{"compound": "Gd-substituted polar orthorhombic HfO₂ with Gd on 12.5% of cation sites and 3.12% of the O sites vacant to compensate it", "system": "(111) film, -2% epitaxial strain, one Hf₂₈Gd₄O₆₂ SQS supercell", "method": "HSE06 on r2SCAN+rVV10 geometries", "remark": "not checked against measurements; 4f levels left out", "computed E_gap (counting any defect levels) [eV]": 5.42}
{"compound": "ZrO₂:Al (12.5 cat%) in the monoclinic P21/c phase with compensating V_O on 3.12% of sites", "system": "epitaxially strained to the (001) plane of the polar phase at -2% biaxial strain, in its own lowest-energy orientation, single Zr₂₈Al₄O₆₂ SQS", "method": "HSE06 on r2SCAN+rVV10 geometries", "remark": "not checked against measurements", "computed E_gap (counting any defect levels) [eV]": 5.19}
{"compound": "bilayer of GaSe-type Ga2SeTe (Te-Ga-Ga-Se from the bottom) on ZrSe2 in AbC BccB stacking", "system": "stacking listed bottom to top, anions in uppercase, layers strained to a common in-plane lattice constant", "method": "HSE06 on r2SCAN+rVV10 geometries", "remark": "not checked against measurements", "computed E_gap [eV]": 0.40}
{"compound": "polar orthorhombic (Pca21) ZrO2 with Be on 3.12% of the cation sites and compensating vacancies on 1.56% of the O sites", "system": "(111) film at 0% biaxial strain, one quasi-random Zr31BeO63 cell, uniform polarization reversal with the polar and spacer layers swapping roles", "method": "HSE06 on r2SCAN+rVV10 geometries", "computed E_gap (at the transition state) [eV]": 5.56}
{"compound": "Sr-substituted Pbca Hf₀.₅Zr₀.₅O₂ (3.12% of cation sites) carrying both compensating (1.56%) and uncompensated (1.56%) vacancies on the O sublattice", "system": "0 GPa, Zr₁₆Hf₁₅SrO₆₂ quasirandom supercell, single configuration", "method": "r²SCAN", "remark": "not checked against measurements", "computed E_gap (counting any defect levels) [eV]": 1.59}
{"compound": "wurtzite Al0.67Sc0.33N with C on 4.17% of the anion sites and O on 4.17% of the anion sites", "system": "stress-free, one quasi-random Al32Sc16C2N44O2 cell, lowest unconstrained path found for polarization reversal in 48 formula units", "method": "HSE06 on r2SCAN+rVV10 geometries", "computed E_gap (at the transition state) [eV]": 3.23}
{"compound": "antipolar orthorhombic Pbca Hf₀.₅Zr₀.₅O₂", "system": "epitaxially strained to the (011) plane of the polar phase at +1% biaxial strain, in its own lowest-energy orientation, single Hf₁₆Zr₁₆O₆₄ SQS", "method": "HSE06 on r2SCAN+rVV10 geometries", "remark": "not checked against measurements", "computed E_gap [eV]": 5.60}
{"compound": "Ba-substituted polar orthorhombic HfO₂ with Ba on 6.25% of cation sites and 3.12% of the O sites vacant to compensate it", "system": "(001) layer under equibiaxial strain of -2%, one Hf₃₀Ba₂O₆₂ special quasi-random cell, domain-wall-free switching through Pbcm with oxygen displaced across the cation layers", "method": "HSE06 on r2SCAN+rVV10 geometries", "computed E_gap (at the transition state) [eV]": 5.10}
{"compound": "a bilayer of GaSe-type Ga2SSe (Se-Ga-Ga-S from the bottom) on GaSe in AbbA BaaB stacking", "system": "sites lettered from the bottom, anions in capitals, strained to a common lattice", "method": "optB86b-vdW", "remark": "not checked against measurements", "computed E_gap [eV]": 1.57}
{"compound": "rock salt GaN with Li on 16.7% of the cation sites and Nb on 16.7% of the cation sites", "system": "stress-free, one quasi-random Ga32Li8Nb8N48 cell", "method": "r2SCAN+rVV10", "remark": "the same calculation in HSE06 missed its lab check", "computed E_gap (counting any defect levels) [eV]": 1.50}
{"compound": "polar orthorhombic (Pca21) HfO₂ with Si on 6.25% of the cation sites and Sn on 6.25% of the cation sites", "system": "0 GPa, Hf₂₈Si₂Sn₂O₆₄ quasirandom supercell, single configuration", "method": "r2SCAN+rVV10", "remark": "not checked against measurements; the polar phase is strongly distorted", "computed E_gap (counting any defect levels) [eV]": 4.66}
{"compound": "5-layer stack of InSe in AbbA BccB AbbA BccB CaaC stacking", "system": "stacking notation starts at the bottom, capitals mark anions", "method": "HSE06 on r2SCAN+rVV10 geometries", "remark": "not checked against measurements", "computed E_gap [eV]": 1.43}